Computed values

CdMg2ZnS4 (space group P3m1), P3m1 order with 10% unlike pairs | SevenNet-l3i5 (machine-learned potential) | energy relative to the P3m1 order with 20% unlike pairs: -0.135 meV/atom